La2 Ru1 (#166) / r2SCAN+rVV10 / total magnetic moment per atom 0.0 μB per atom
Ir6 Mn6 Tc1 (#123) / r2SCAN / density 14.64 g/cm^3 / energy relative to competing phases 33 meV/atom / energy of cohesion 5.67 eV atom⁻¹ / Fermi-level density of states 0.50 per eV per atom
V8O (P42/mnm) / r2SCAN / calculated E_g 0.0 eV
Cs2 Fe1 Ni1 O4 (#5) / r2SCAN+U / total magnetic moment per atom 0.0 μB per atom